Calculated properties

At the PBEsol+D3(BJ) level, Bi1 Br1 O2 Sr1 (010) in P2₁/m (4.2 Å thick layer) shows a conduction band minimum below the vacuum level of 2.9 eV.
According to rVV10, a sheet of CoBr2 in P-3m1 (4 layers) has a conduction band minimum below the vacuum level of 5.8 eV.
According to r2SCAN+D3(BJ)-ATM+SOC, a sheet of CaMgSbI in R-3m (2 layers) has a conduction band minimum below the vacuum level of 3.6 eV.
According to SCAN, neutral antisite Si on the Se sublattice (Si(Se)) in a sheet of Se1 Si2 (periodic cell with 24 atoms) has a conduction band minimum below the vacuum level of 4.6 eV.
At the HSEsol level, ordered AlP₀.₅Sb₀.₅ (112̄0) in R3m (4.1 Å thick layer) shows a conduction band minimum below the vacuum level of 3.6 eV.
According to vdW-DF2, an ultrathin sheet of As1 P1 in P2₁/m (2-layer stack) has a conduction band minimum below the vacuum level of 4.3 eV.
At the hybrid DFT (HSE06) level, Al2 In1 N3 (010) in Cc (4.9 Å thick layer) shows a conduction band minimum below the vacuum level of 3.5 eV.
According to optB88-vdW, In5 N2 P3 (010) in Cm (3.9 Å thick layer) has a conduction band minimum below the vacuum level of 3.8 eV.
According to DFT (r2SCAN), As2 In1 Rb1 Zn1 (100) in C2/m (20.2 Å thick layer) has a conduction band minimum below the vacuum level of 3.2 eV.
According to HSE12s, Ba1 H4 Ti1 (112̄0) in R3̄m (5.2 Å thick layer) (remark: doubtful) has a conduction band minimum below the vacuum level of 1.4 eV.
At the HSE06+D3 level, an ultrathin sheet of Cu1 Ge1 O3 in C2/m (layer number N = 1) (remark: not the ground state) shows a conduction band minimum below the vacuum level of 4.6 eV.
At the mBEEF level, an ultrathin sheet of F1 Li1 O3 S1 in C2/m (layer number N = 1) shows a conduction band minimum below the vacuum level of 1.8 eV.
According to DFT (LDA), Au1 Li1 P2 (010) in C2/m (4.8 Å thick layer) has a conduction band minimum below the vacuum level of 3.5 eV.
According to DFT-PBEsol, Cl4 Hg1 K2 (010) in C2/m (10.4 Å thick layer) has a conduction band minimum below the vacuum level of 4.3 eV.
In experiments on Se1 Zn1 (F-43m), the electron affinity is 4.09 eV (approximate value). According to WC, Se1 Zn1 (010) in Pmmn (12.3 Å thick layer) has a conduction band minimum below the vacuum level of 4.0 eV.
According to hybrid DFT (HSE06), Hg1 Na1 P1 S4 (100) in I4̄ (9.5 Å thick layer) (remark: doubtful: the cells may differ in a second way, such as a distortion that only some of them made, so their differences needn't come from the stated change) has a conduction band minimum below the vacuum level of 2.9 eV.